Simulation summary

CaMgAl4 in F-43m, Y substituting for Ca, 1 in 8 by r2SCAN → substitution energy -0.7 eV
TaNb2Si5Ge in P1 by PBEsol → longitudinal speed of sound in a polycrystal 7.180 km/s, transverse speed of sound in a polycrystal 4.432 km/s, elastic Debye temperature 595.5 K
Nb2ZrN in P4/nmm, (101) surface plane, 9.4 Å thick film by r2SCAN+SOC (remark: doubtful: it includes the strain energy of another functional's geometry) → surface energy 2.5 J/m2
WTiB2 in Amm2, neutral B-site vacancy (V_B) (site 1 of 2), 28 atoms per supercell by HSE06 → density of states within about 0.4 eV of the Fermi level 0.223 states/eV per atom
Sn2Te5 in C2/m, (010) surface plane, 6.4 Å thick film by PET-MAD-S 1.6 (machine-learned potential) → surface energy 0.3 J/m2
Ba2Mg4In3Ga in P-4m2, neutral B interstitial, 30-atom cell by mBEEF → density of states within about 0.4 eV of the Fermi level 0.535 states/eV per atom
Au2Hf in I4/mmm, neutral Au antisite on the Hf site (Au_Hf), Hf-rich limit, 27-atom supercell by MACE-MPA-0 (machine-learned potential) → formation energy 2.4 eV
Sn2Ru in I4/mcm by optB88-vdW → density of states within about 0.4 eV of the Fermi level 0.653 states/eV per atom
Zn2Cd3MgS6 in P31m by HSE12 → computed smallest direct gap 3.058 eV
ZrPt6Zn5 in C2/m, neutral Pt vacancy (next to 4 Pt, 7 Zn and 1 Zr), 36-atom cell by HISS → density of states within about 0.4 eV of the Fermi level 0.207 states/eV per atom
Co3MnMgO8 in C2, neutral O interstitial (O_i), 26 atoms per supercell by PBEsol → net spin moment of the cell 8 μB, largest spin moment on one atom 2.656 μB
Ga3La in C2/m, (001) surface plane, 6.9 Å thick film by r2SCAN → surface energy 1.1 J/m2
TaFeO4 in C2/m by WC → largest spin moment on one atom 3.972 μB; vs lab value: TaFeO4 (P42/mnm): ordered moment 2.96 μB (for Fe, 77 K)
Sc4GeO8 in C2/m, (100) surface, 5.0 Å film by HSEsol → ionization energy 7.2 eV
SrRhGe2Si in I4mm, neutral Rh vacancy, 45-atom cell by HSE06 → density of states within about 0.4 eV of the Fermi level 0.293 states/eV per atom
Sc4Ge2O in I4/mmm by LDA → density of states within about 0.4 eV of the Fermi level 0.784 states/eV per atom